DFT results

Within SCAN+rVV10, K2ZnO2 (Ibam) is found to have a calculated widest gap near the Fermi level of 2.561 eV and a calculated gap between filled and empty levels of 2.561 eV.